First-principles data

| Formula | Space group | System | Method | Remark | Formation energy E$_f$ [eV] |
|---|---|---|---|---|---|
| Y$_3$PtZn$_2$ | P$\bar{3}$m1 | neutral hydrogen in an interstitial position (H$_\text{i}$), 36-atom cell, from the pure elements | WC | doubtful: it includes the strain energy of another functional's geometry | -0.4 |
| ordered In$_{0.5}$Ga$_{0.5}$S | I4/mcm | neutral interstitial sulfur (S$_\text{i}$), 32-atom cell, from the pure elements | PET-OMat-S (machine-learned potential) | - | 1.4 |
| InGa$_5$P$_6$ | Pmm2 | neutral phosphorus-on-gallium antisite defect (P$_\text{Ga}$) (site 3 of 3), 24-atom cell, from the pure elements | r2SCAN+D3(BJ) | - | 3.1 |
| La$_3$InSn$_3$ | P$\bar{1}$ | neutral lanthanum vacancy (V$_\text{La}$) (7-fold site), 28-atom cell, from the pure elements | PET-OMat-S (machine-learned potential) | - | 2.6 |
| Pt$_2$CuGa$_3$ | R$\bar{3}$c | neutral copper-on-gallium antisite defect (Cu$_\text{Ga}$), 24-atom cell, from the pure elements | SevenNet-0 (machine-learned potential) | - | 1.2 |
| InGa$_2$Al$_5$N$_8$ | P3m1 | neutral nitrogen vacancy (V$_\text{N}$) (site 7 of 8), 64-atom cell, from the pure elements | HSE06 | doubtful: it includes the strain energy of another functional's geometry | 5.0 |
| La$_2$YO$_3$ | P$\bar{3}$m1 | neutral lanthanum vacancy (V$_\text{La}$), 24-atom cell, from the pure elements | MACE-MPA-0 (machine-learned potential) | - | 1.9 |
| ordered Hg$_{0.4}$Zn$_{0.6}$Se | Cm | neutral mercury-on-selenium antisite defect (Hg$_\text{Se}$) (site 2 of 3), 30-atom cell, from the pure elements | LDA | doubtful: it includes the strain energy of another functional's geometry | 2.2 |
| TaNb$_{14}$Mo | P4/mmm | neutral niobium vacancy (V$_\text{Nb}$) (site 2 of 5), 32-atom cell, from the pure elements | r2SCAN | - | 2.5 |
| W$_2$RuPt | I4/mmm | neutral platinum-on-tungsten antisite defect (Pt$_\text{W}$), 32-atom cell, from the pure elements | HSE06 | doubtful: it includes the strain energy of another functional's geometry | 0.2 |
| In3Ga2Al2As7 | P1 | neutral Ga vacancy (site 1 of 2), 28-atom cell, from the pure elements | HSE06 | doubtful: it includes the strain energy of another functional's geometry | 4.5 |
| Ca$_4$Au$_5$In | P4/mmm | neutral indium vacancy (V$_\text{In}$), 40-atom cell, from the pure elements | vdW-DF | doubtful: it includes the strain energy of another functional's geometry | 0.4 |
| TiPt$_2$S$_3$Se$_3$ | Cm | neutral sulfur vacancy (V$_\text{S}$) (site 1 of 3), 27-atom cell, from the pure elements | rSCAN | doubtful: it includes the strain energy of another functional's geometry | 1.5 |
| Ti3WCo2 | P4/mmm | neutral Ti vacancy (14-fold site), 24-atom cell, from the pure elements | r2SCAN | - | 3.5 |
| Hf2Ge | P-62m | neutral Hf vacancy (11-fold site), 27-atom cell, Ge-rich | PBEsol | - | 2.7 |
| Sc$_3$SnO | Pm$\bar{3}$m | neutral tin vacancy (V$_\text{Sn}$), 35-atom cell, from the pure elements | HSE06 | doubtful: it includes the strain energy of another functional's geometry | 2.8 |